Computed values

We ran r2SCAN+U+rVV10 on TiRbCl4 [Cmcm] and found that its density is 2.76 g/cm^3 and its formation energy ΔE_cp relative to the most competing phases is 57 meV/atom.

We ran r2SCAN+D4 on BF3 [P41212] and found that its density is 2.15 g/cm^3. As measured, BF3 (phase not stated) has a density of 1.87 g/cm³ (143 K, solid, relative density).

When Ta4SnTe4 [P4/mcc] is calculated with r2SCAN+rVV10, the density is 8.06 g/cm^3, the formation energy ΔE_cp relative to the most competing phases is 242 meV/atom, the cohesive energy of the solid is 5.29 eV per atom and the electronic density of states at the Fermi level N(E_F) is 0.13 per eV per atom.

When Ta3Ba2RbO10 [P4/mmm] is calculated with DFT (r2SCAN), the density is 7.17 g/cm^3, the formation energy ΔE_cp relative to the most competing phases is 3 meV/atom and the cohesive energy of the solid is 6.73 eV per atom.

When MoMn2O5 [I41/amd] is calculated with r2SCAN+U, the density is 4.18 g/cm^3 and the formation energy ΔE_cp relative to the most competing phases is 110 meV/atom.

We ran DFT (PBE) on Ru2CeSi2 [I4/mmm] and found that its density is 7.71 g/cm^3, its formation energy ΔE_cp relative to the most competing phases is -127 meV/atom, its cohesive energy of the solid is 6.27 eV per atom and its electronic density of states at the Fermi level N(E_F) is 1.01 per eV per atom.

We ran DFT (r2SCAN) on MgY4O4Se3 [R-3m] and found that its density is 5.29 g/cm^3, its formation energy ΔE_cp relative to the most competing phases is -1 meV/atom and its cohesive energy of the solid is 6.19 eV per atom.

When Mn4Na5O10 [P1] is calculated with r2SCAN+U, the density is 4.12 g/cm^3 and the formation energy ΔE_cp relative to the most competing phases is 46 meV/atom.

We ran optB86b-vdW on AlO2H [R3m] and found that its density is 3.13 g/cm^3. When AlO2H (diaspore, Pnma) is measured, the density is 3.44 g/cm³ (printed as specific gravity).

When PbSnB2O6 [R-3] is calculated with r2SCAN+U, the density is 6.08 g/cm^3 and the formation energy ΔE_cp relative to the most competing phases is -2 meV/atom.

We ran DFT (r2SCAN) on RuCrP [Pnma] and found that its density is 7.63 g/cm^3, its formation energy ΔE_cp relative to the most competing phases is -143 meV/atom and its cohesive energy of the solid is 5.02 eV per atom.

When CsSbS2 [C2/c] is calculated with DFT (PBE), the density is 3.43 g/cm^3, the formation energy ΔE_cp relative to the most competing phases is -32 meV/atom and the cohesive energy of the solid is 3.14 eV per atom.

When Eu4BrCl6F [Pmn21] is calculated with r2SCAN+rVV10, the density is 5.41 g/cm^3, the formation energy ΔE_cp relative to the most competing phases is 34 meV/atom and the cohesive energy of the solid is 4.59 eV per atom.

When MoV2O8 [Cmm2] is calculated with r2SCAN+rVV10, the density is 3.82 g/cm^3, the formation energy ΔE_cp relative to the most competing phases is 44 meV/atom and the cohesive energy of the solid is 5.82 eV per atom.

When NiCu3S4 [I-42m] is calculated with DFT (r2SCAN), the density is 4.60 g/cm^3, the formation energy ΔE_cp relative to the most competing phases is 21 meV/atom, the cohesive energy of the solid is 3.84 eV per atom and the electronic density of states at the Fermi level N(E_F) is 0.73 per eV per atom.

When PtCs4CO3 [Cm] is calculated with r2SCAN+rVV10, the density is 5.64 g/cm^3, the formation energy ΔE_cp relative to the most competing phases is 29 meV/atom and the cohesive energy of the solid is 4.13 eV per atom.

When Ga2Pt4RhSi [Pbam] is calculated with DFT (PBE), the density is 14.63 g/cm^3, the cohesive energy of the solid is 5.30 eV per atom and the electronic density of states at the Fermi level N(E_F) is 0.34 per eV per atom.

We ran DFT (r2SCAN) on Nb2Mn3Fe [Ama2] and found that its density is 7.84 g/cm^3, its formation energy ΔE_cp relative to the most competing phases is 7 meV/atom, its cohesive energy of the solid is 4.55 eV per atom and its electronic density of states at the Fermi level N(E_F) is 0.82 per eV per atom.

We ran DFT (r2SCAN) on C14 Laves phase Fe2Ta and found that its density is 12.00 g/cm^3, its formation energy ΔE_cp relative to the most competing phases is -9 meV/atom, its cohesive energy of the solid is 5.85 eV per atom and its electronic density of states at the Fermi level N(E_F) is 0.84 per eV per atom.

We ran DFT (PBE) on Re2Gd3B10 [P2/m] and found that its density is 9.61 g/cm^3, its formation energy ΔE_cp relative to the most competing phases is 73 meV/atom, its cohesive energy of the solid is 6.45 eV per atom and its electronic density of states at the Fermi level N(E_F) is 0.22 per eV per atom.

We ran DFT (PBEsol) on SnCd3As2Te2 [Pmc21] and found that its density is 5.79 g/cm^3 and its electronic density of states at the Fermi level N(E_F) is 0.01 per eV per atom.

We ran DFT (r2SCAN) on Ba3As2S8 [C2/c] and found that its density is 3.79 g/cm^3, its formation energy ΔE_cp relative to the most competing phases is -21 meV/atom and its cohesive energy of the solid is 4.04 eV per atom.

We ran DFT (PBE) on NiMgLa2O6 [R-3] and found that its density is 6.47 g/cm^3 and its cohesive energy of the solid is 5.86 eV per atom.

When NbZr2EuN4 [P63/mmc] is calculated with DFT (r2SCAN), the density is 8.00 g/cm^3, the formation energy ΔE_cp relative to the most competing phases is 51 meV/atom, the cohesive energy of the solid is 6.53 eV per atom and the electronic density of states at the Fermi level N(E_F) is 0.29 per eV per atom.